DFT results

Task: estimate the r²SCAN+rVV10 result for a short-circuited Mo(110)/wurtzite Al₀.₆₇Sc₀.₃₃N(0001)/Mo(110) capacitor (8 cation planes thick, ordered alloy with zigzag chains of the rarer cation, bcc Mo strained to fit the film, single domain, with 1/3 F added for each outermost cation at its top interface, polarized away from the top interface, at the interface that the polarization points away from) (remark: not checked against measurements; an interface reacted).
Answer: max. height of film N above the film's terminating cation layer 1.35 angstrom